| Crystal | Symmetry | Case | Method | Remark | Result |
|---|---|---|---|---|---|
| (110) 180° domain wall in orthorhombic Pca21 Hf0.5Zr0.5O2 | - | with the tetragonal pattern kept and the polar layers in register, cations ordered in planes that alternate along c | r2SCAN+rVV10 | not checked against measurements; the cell's two walls differ | wall energy 342.6 mJ/m²; wall-migration barrier for the entire wall advancing one step, each O staying in its own cation tetrahedron 69.9 mJ/m² |
| breakdown of Co(CH2CCH2)(CO)3 already adsorbed on cobalt (0001) into Co(CO)3* and CH2CCH2* | - | - | optB88-vdW//rev-vdW-DF2 | this method puts whole depositions too far uphill; a ligand is bound by another atom than usual; the program warned about an electronic state | energy of reaction with all species adsorbed separately 0.14 eV |
| AlN | P63mc | N primary knock-on atom (PKA), wurtzite structure, bonded to 4 Al, 192-atom cell at 0 K, kicked along [0.45 -1 0.55 0.56], 32° from pointing at a bonded neighbour, on a line that passes 1.0 Å from the Al atom 1.6 Å ahead, one trajectory after a recoil of 22.6 eV | PBEsol on r2SCAN geometries | not checked against measurements | stored defect energy after relaxation 8.74 eV |
| m-HfO2 | - | interstitial Ru atom (Ru_i), net spin 0 μB at charge 0 and 1 μB at charge -1, in a metastable form at charge 0 | HSE06 | a lower electronic state was found; one charge is never the lowest (negative U); such values missed their lab check | reorganization energy in charge state 0, from the optimized geometry of charge state -1 1.58 eV; Huang-Rhys parameter for charge state 0, from the relaxed geometry of charge state -1 43; ħΩ (charge 0, 0/-1 configuration coordinate) 32 meV; reorganization energy in charge state -1, from the optimized geometry of charge state 0 1.54 eV; Huang-Rhys parameter for charge state -1, from the relaxed geometry of charge state 0 55; ħΩ (charge -1, 0/-1 configuration coordinate) 24 meV |